DFT results

the reaction cyclo[CH2CH2CH2CH2CH2CH2]* → cyclo[CH2CH2CH2CH2CH2CH]* + H* on Ru(10-11) was studied in harmonic transition-state theory on RPBE//rev-vdW-DF2 (remark: the reactant is unbound in this method, so this means little), where its base-10 logarithm of the forward reaction rate constant in s⁻¹ at 200 °C equals 5.4, its base-10 logarithm of the forward reaction rate constant in s⁻¹ at 300 °C equals 6.6 and its base-10 logarithm of the forward reaction rate constant in s⁻¹ at 400 °C equals 7.6. Within harmonic transition-state theory on optB88-vdW//rev-vdW-DF2, the reaction Ti(C2H4)Br3* → TiBr3* + C2H4* on Al-terminated Al3Ti(110) (remark: the same calculation in rev-vdW-DF2 missed its lab check on barriers) is found to have a base-10 logarithm of the forward reaction rate constant in s⁻¹ at 200 °C of 8.1, a base-10 logarithm of the forward reaction rate constant in s⁻¹ at 300 °C of 9.1 and a base-10 logarithm of the forward reaction rate constant in s⁻¹ at 400 °C of 9.7. Within harmonic transition-state theory on rev-vdW-DF2, the reaction CH3CH(CH2)NCH* → CH3CH(CH)NCH* + H* on Al/Co-terminated CoAl(110) (remark: this method missed its lab check on barriers) is found to have a base-10 logarithm of the forward reaction rate constant in s⁻¹ at 200 °C of 8.0, a base-10 logarithm of the forward reaction rate constant in s⁻¹ at 300 °C of 8.9, a base-10 logarithm of the forward reaction rate constant in s⁻¹ at 400 °C of 9.6 and a log10 of the backward rate constant in site⁻¹ s⁻¹ at 300 °C and unit coverages of 8.3. Within harmonic transition-state theory on rev-vdW-DF2, the surface reaction CH3N_ads → CH3_ads + N_ads on IrAl(110), Al/Ir termination (remark: this method missed its lab check on barriers) is found to have a base-10 logarithm of the forward reaction rate constant in s⁻¹ at 200 °C of -6.5, a base-10 logarithm of the forward reaction rate constant in s⁻¹ at 300 °C of -3.0, a base-10 logarithm of the forward reaction rate constant in s⁻¹ at 400 °C of -0.6 and a log10 of the backward rate constant in site⁻¹ s⁻¹ at 300 °C and unit coverages of 0.5. Within harmonic transition-state theory on optB88-vdW//rev-vdW-DF2, the reaction cyclo[CH(Si)CHCHCHCH]* → (Cp)* + Si* on Si-terminated PtSi(011) (axes b < a < c) (remark: the same calculation in rev-vdW-DF2 missed its lab check on barriers) is found to have a base-10 logarithm of the forward reaction rate constant in s⁻¹ at 200 °C of 7.1, a base-10 logarithm of the forward reaction rate constant in s⁻¹ at 300 °C of 8.3, a base-10 logarithm of the forward reaction rate constant in s⁻¹ at 400 °C of 9.2 and a log10 of the backward rate constant in site⁻¹ s⁻¹ at 300 °C and unit coverages of 10.4. the reaction SiClOCH(CH2N(CH3)2)(CH3)* → dmap* + SiCl* on Si-terminated NiSi2(111) (dmap: 1-dimethylamino-2-propoxide) was studied in harmonic transition-state theory on rev-vdW-DF2 (remark: this method missed its lab check on barriers), where its base-10 logarithm of the forward reaction rate constant in s⁻¹ at 200 °C equals 10.9, its base-10 logarithm of the forward reaction rate constant in s⁻¹ at 300 °C equals 11.3, its base-10 logarithm of the forward reaction rate constant in s⁻¹ at 400 °C equals 11.5 and its log10 of the backward rate constant in site⁻¹ s⁻¹ at 300 °C and unit coverages equals 8.7. Within harmonic transition-state theory on r2SCAN+rVV10//rev-vdW-DF2, the reaction N2H4* + O* → NH2NH* + OH* on Mo(110) (remark: the same calculation in rev-vdW-DF2 missed its lab check on barriers; the barrier may be too low, as DFT didn't follow the whole path) is found to have a 200 °C forward rate constant per site at unit coverages, log10(k/s⁻¹) of 6.1, a 300 °C forward rate constant per site at unit coverages, log10(k/s⁻¹) of 7.3, a 400 °C forward rate constant per site at unit coverages, log10(k/s⁻¹) of 8.1 and a log10 of the backward rate constant in site⁻¹ s⁻¹ at 300 °C and unit coverages of 5.9. Within harmonic transition-state theory on RPBE//rev-vdW-DF2, Cu(CH3C(O)CHC(CH2)O)* → Cu* + CH3C(O)CHC(CH2)O* over the Al-terminated θ-CuAl2 (001) surface is found to have a base-10 logarithm of the forward reaction rate constant in s⁻¹ at 200 °C of 10.8, a base-10 logarithm of the forward reaction rate constant in s⁻¹ at 300 °C of 11.1 and a base-10 logarithm of the forward reaction rate constant in s⁻¹ at 400 °C of 11.3. the reaction Mo(C6H6)* → Mo* + C6H6* on Si-terminated tetragonal MoSi2(112) was studied in harmonic transition-state theory on RPBE//rev-vdW-DF2 (remark: only an estimate, as no saddle converged), where its base-10 logarithm of the forward reaction rate constant in s⁻¹ at 200 °C equals -4.5, its base-10 logarithm of the forward reaction rate constant in s⁻¹ at 300 °C equals -1.4, its base-10 logarithm of the forward reaction rate constant in s⁻¹ at 400 °C equals 0.8 and its log10 of the backward rate constant in site⁻¹ s⁻¹ at 300 °C and unit coverages equals 13.1. Within harmonic transition-state theory on optB88-vdW//rev-vdW-DF2, the process Ti(NH3)Cl2(a) → Ti(HCl)(NH2)Cl(a) at the N/Ti-terminated TiN(100) surface (remark: the same calculation in rev-vdW-DF2 missed its lab check on barriers) is found to have a base-10 logarithm of the forward reaction rate constant in s⁻¹ at 200 °C of -2.9, a base-10 logarithm of the forward reaction rate constant in s⁻¹ at 300 °C of 0.0, a base-10 logarithm of the forward reaction rate constant in s⁻¹ at 400 °C of 2.0 and a log10 kr (s⁻¹) for the reverse reaction at 300 °C of 12.0. the reaction HF* → F* + H* on Si-terminated Mo5Si3(110) was studied in harmonic transition-state theory on rev-vdW-DF2 (remark: this method missed its lab check on barriers), where its base-10 logarithm of the forward reaction rate constant in s⁻¹ at 200 °C equals 9.5, its base-10 logarithm of the forward reaction rate constant in s⁻¹ at 300 °C equals 9.8, its base-10 logarithm of the forward reaction rate constant in s⁻¹ at 400 °C equals 10.1, its log10 of the backward rate constant in site⁻¹ s⁻¹ at 300 °C and unit coverages equals -1.8 and its log10 of the fraction of gas-phase collisions with the surface that lead to reaction at 300 °C equals -2.2. the bond scission of adsorbed SiI3OCH(CH3)2 that gives CH3CH(CH3)O* and SiI3* on Si-terminated C54-type TiSi2(111) was studied in harmonic transition-state theory on rev-vdW-DF2 (remark: this method missed its lab check on barriers; only an estimate, as no saddle converged), where its base-10 logarithm of the forward reaction rate constant in s⁻¹ at 200 °C equals 6.7, its base-10 logarithm of the forward reaction rate constant in s⁻¹ at 300 °C equals 7.7, its base-10 logarithm of the forward reaction rate constant in s⁻¹ at 400 °C equals 8.5, its log10 of the backward rate constant in site⁻¹ s⁻¹ at 300 °C and unit coverages equals 0.5 and its log10 of the fraction of gas-phase collisions with the surface that lead to reaction at 300 °C equals -3.6. Al(CH3)Cl* dissociation to Al(CH3)* + Cl* at the (211) surface of rhodium was studied in harmonic transition-state theory on optB88-vdW//rev-vdW-DF2 (remark: the same calculation in rev-vdW-DF2 missed its lab check on barriers), where its base-10 logarithm of the forward reaction rate constant in s⁻¹ at 200 °C equals 11.1, its base-10 logarithm of the forward reaction rate constant in s⁻¹ at 300 °C equals 11.3, its base-10 logarithm of the forward reaction rate constant in s⁻¹ at 400 °C equals 11.5 and its log10 of the backward rate constant in site⁻¹ s⁻¹ at 300 °C and unit coverages equals 5.8. Cl atom transfer from adsorbed SiH2Cl2 to the Si-terminated TaSi2(10-12) surface, leaving SiH2Cl* was studied in harmonic transition-state theory on r2SCAN+rVV10//rev-vdW-DF2 (remark: the same calculation in rev-vdW-DF2 missed its lab check on barriers), where its base-10 logarithm of the forward reaction rate constant in s⁻¹ at 200 °C equals 10.1, its base-10 logarithm of the forward reaction rate constant in s⁻¹ at 300 °C equals 10.6, its base-10 logarithm of the forward reaction rate constant in s⁻¹ at 400 °C equals 10.9, its log10 of the backward rate constant in site⁻¹ s⁻¹ at 300 °C and unit coverages equals 4.3 and its log10 of the fraction of gas-phase collisions with the surface that lead to reaction at 300 °C equals 0.0. CH3CH(CH3)NC(CH3)NC(CH)CH3* dissociation into CH3CH(CH3)NCCH3* and CH3C(CH)N* on the Al/Ni-terminated NiAl(110) surface was studied in harmonic transition-state theory on rev-vdW-DF2 (remark: this method missed its lab check on barriers), where its base-10 logarithm of the forward reaction rate constant in s⁻¹ at 200 °C equals 2.6, its base-10 logarithm of the forward reaction rate constant in s⁻¹ at 300 °C equals 4.4, its base-10 logarithm of the forward reaction rate constant in s⁻¹ at 400 °C equals 5.7 and its log10 of the backward rate constant in site⁻¹ s⁻¹ at 300 °C and unit coverages equals 5.1. Within harmonic transition-state theory on r2SCAN+rVV10//rev-vdW-DF2, the surface reaction NH3(ads) + Br(ads) → NH2(ads) + HBr(ads) on Si-terminated TiSi(210) (lattice parameters b < c < a) (remark: the same calculation in rev-vdW-DF2 missed its lab check on barriers) is found to have a 200 °C forward rate constant per site at unit coverages, log10(k/s⁻¹) of -6.7, a 300 °C forward rate constant per site at unit coverages, log10(k/s⁻¹) of -3.5, a 400 °C forward rate constant per site at unit coverages, log10(k/s⁻¹) of -1.2 and a log10 of the backward rate constant in site⁻¹ s⁻¹ at 300 °C and unit coverages of 9.9. the reaction Ir(acac)(CO)2* → Ir(acac)(CO)* + CO* on Ir(111) precovered with 1.2 acac per nm² (1.61 nm² cell, acac: acetylacetonate) was studied in harmonic transition-state theory on r2SCAN+rVV10//rev-vdW-DF2 (remark: the same calculation in rev-vdW-DF2 missed its lab check on clean surfaces' barriers; may be too fast, as any rise to the separated fragments isn't counted), where its base-10 logarithm of the forward reaction rate constant in s⁻¹ at 200 °C equals 8.1, its base-10 logarithm of the forward reaction rate constant in s⁻¹ at 300 °C equals 9.1, its base-10 logarithm of the forward reaction rate constant in s⁻¹ at 400 °C equals 9.8 and its log10 of the unblocked reaction probability per gas-surface encounter at 300 °C (no blocking by the layer) equals 0.0. Within harmonic transition-state theory on r2SCAN+rVV10//rev-vdW-DF2, the surface reaction SiI_ads → I_ads + Si_ads on the mixed Ni–Si termination of NiSi(111) (remark: the same calculation in rev-vdW-DF2 missed its lab check on barriers) is found to have a base-10 logarithm of the forward reaction rate constant in s⁻¹ at 200 °C of 7.8, a base-10 logarithm of the forward reaction rate constant in s⁻¹ at 300 °C of 8.6, a base-10 logarithm of the forward reaction rate constant in s⁻¹ at 400 °C of 9.1 and a log10 of the backward rate constant in site⁻¹ s⁻¹ at 300 °C and unit coverages of 4.8. Rh(C2H4)(PF3)2* dissociation into Rh(PF3)2* and C2H4* on the Al/Rh-terminated RhAl(110) surface was studied in harmonic transition-state theory on rev-vdW-DF2 (remark: this method missed its lab check on barriers; no saddle was found on the path), where its base-10 logarithm of the forward reaction rate constant in s⁻¹ at 200 °C equals 12.7, its base-10 logarithm of the forward reaction rate constant in s⁻¹ at 300 °C equals 13.1, its base-10 logarithm of the forward reaction rate constant in s⁻¹ at 400 °C equals 13.1 and its log10 of the backward rate constant in site⁻¹ s⁻¹ at 300 °C and unit coverages equals 7.7. Within harmonic transition-state theory on rev-vdW-DF2, the MoCl4* + Si* -> MoCl3* + SiCl* step on the Si-terminated Mo3Si(110) slab (remark: this method missed its lab check on barriers) is found to have a 200 °C forward rate constant per site at unit coverages, log10(k/s⁻¹) of 7.0, a 300 °C forward rate constant per site at unit coverages, log10(k/s⁻¹) of 8.1, a 400 °C forward rate constant per site at unit coverages, log10(k/s⁻¹) of 8.8 and a log10 of the backward rate constant in site⁻¹ s⁻¹ at 300 °C and unit coverages of 4.6. Within harmonic transition-state theory on r2SCAN+rVV10//rev-vdW-DF2, Al(CH3CH(CH2)CH3)2(Cp)* → Al(CH3CH(CH2)CH3)(Cp)* + CH3CH(CH2)CH3* on the Al/Sc-terminated Al3Sc(111) surface (remark: the same calculation in rev-vdW-DF2 missed its lab check on barriers) is found to have a base-10 logarithm of the forward reaction rate constant in s⁻¹ at 200 °C of 6.3, a base-10 logarithm of the forward reaction rate constant in s⁻¹ at 300 °C of 7.4, a base-10 logarithm of the forward reaction rate constant in s⁻¹ at 400 °C of 8.2, a log10 of the backward rate constant in site⁻¹ s⁻¹ at 300 °C and unit coverages of 5.1 and a log10 of the fraction of gas-phase collisions with the surface that lead to reaction at 300 °C of 0.0. decomposition of adsorbed COOH to adsorbed CO and adsorbed OH on the W(110) surface was studied in harmonic transition-state theory on optB88-vdW//rev-vdW-DF2 (remark: the same calculation in rev-vdW-DF2 missed its lab check on barriers), where its base-10 logarithm of the forward reaction rate constant in s⁻¹ at 200 °C equals 9.8, its base-10 logarithm of the forward reaction rate constant in s⁻¹ at 300 °C equals 10.4, its base-10 logarithm of the forward reaction rate constant in s⁻¹ at 400 °C equals 10.8 and its log10 of the backward rate constant in site⁻¹ s⁻¹ at 300 °C and unit coverages equals 0.0. Within harmonic transition-state theory on RPBE//rev-vdW-DF2, the reaction Rh(CH2CHCH2)3(a) → Rh(CH2CHCH2)2(CH2CCH2)(a) + H(a) on RhSi(011) in the MnP structure with Si termination (axes b < a < c) is found to have a base-10 logarithm of the forward reaction rate constant in s⁻¹ at 200 °C of 2.8, a base-10 logarithm of the forward reaction rate constant in s⁻¹ at 300 °C of 4.7, a base-10 logarithm of the forward reaction rate constant in s⁻¹ at 400 °C of 6.0, a log10 of the backward rate constant in site⁻¹ s⁻¹ at 300 °C and unit coverages of 2.6 and a log10 of the fraction of gas-phase collisions with the surface that lead to reaction at 300 °C of -11.9. Within harmonic transition-state theory on optB88-vdW//rev-vdW-DF2, the elementary step *SiI3OC(CH3)(CHC(CH3)(O)) → *acac + *SiI3 over CoSi2(111) (Si-terminated) (acac: acetylacetonate) (remark: the same calculation in rev-vdW-DF2 missed its lab check on barriers; a lower, chelated state may have been missed; only an estimate, as no saddle converged) is found to have a base-10 logarithm of the forward reaction rate constant in s⁻¹ at 200 °C of 6.6, a base-10 logarithm of the forward reaction rate constant in s⁻¹ at 300 °C of 7.9 and a base-10 logarithm of the forward reaction rate constant in s⁻¹ at 400 °C of 8.8.